| crystal | space group | case | functional | formation enthalpy [eV per atom] | experimental value |
|---|---|---|---|---|---|
| lead hafnium oxide PbHfO3 | I4/m | - | r²SCAN | -2.69 | - |
| intermetallic CaY5 | Cm | - | LDA | 0.04 | - |
| calcium aluminum nitride Ca4Al2N | Cmmm | - | r²SCAN | -0.58 | - |
| intermetallic Nb2Cu | Fmmm | - | GGA-PBEsol | 0.03 | - |
| barium tin phosphide BaSnP | P4/nmm | - | r²SCAN | -0.86 | - |
| intermetallic TmZr2Pd9 | P4/mmm | - | r²SCAN | -0.91 | - |
| ordered Hf1.5Zr0.5C | R-3m | - | r²SCAN | -0.76 | - |
| strontium nickel arsenide SrNi10As6 | Pnma | - | r²SCAN | -0.43 | - |
| orthorhombic GaPrO3 | - | - | HSE06 | -2.74 | - |
| RhPd2 | P-3m1 | - | r²SCAN | 0.06 | - |
| rhombohedral BiBaO3 | - | - | r²SCAN | -1.99 | - |
| InSb3Se6 | P21/m | - | r2SCAN+rVV10 | -0.38 | - |
| potassium lutetium oxide KLuO2 | R-3m | - | r2SCAN+rVV10 | -3.08 | - |
| CdGaAsS | R3m | - | HSE06+D3 | -0.57 | - |
| intermetallic Zr2RhAu3 | P4mm | - | r²SCAN | -0.71 | - |
| 2H-GaAgO2 | P63/mmc | - | r2SCAN+rVV10 | -1.47 | - |
| delafossite CuGaO2 | R-3m | - | r²SCAN | -1.50 | - |
| intermetallic Ta5Mo4 | I4/mmm | - | r²SCAN | -0.17 | - |
| intermetallic Nb5W4 | I4/mmm | - | r²SCAN | -0.03 | - |
| iron silicide FeSi2 | P4/mmm | - | r²SCAN | -0.21 | formation enthalpy -77.8 kJ/mol (tetragonal) |
| β-GaLiO2 | - | - | r2SCAN+rVV10 | -2.25 | - |
| intermetallic LaPd2Pt3 | P6/mmm | - | r²SCAN | -0.78 | - |
| Bi2AsTe | R-3m | - | r2SCAN+rVV10 | -0.04 | - |
| PtSbSe | P213 | - | r2SCAN+rVV10 | -0.47 | - |
| potassium gallium oxide K3GaO3 | C2/m | - | r²SCAN | -1.78 | - |
| silver scandium sulfide AgSc5S8 | F-43m | - | r²SCAN | -1.95 | - |
| scandium fluoride ScF2 | Fm-3m | NSP calculation | r²SCAN | -3.47 | - |
| PdSiSe3 | C2/m | - | r²SCAN | -0.48 | - |
| high-temperature Ru2Ge3 | - | - | r2SCANh | -0.40 | - |
| Li3La2B3O9 | P21/c | - | r²SCAN | -2.96 | - |
| SrCuSn3 | Cmmm | - | r²SCAN | -0.36 | - |
| scandium bromide ScBr | R-3m | - | r²SCAN | -1.32 | - |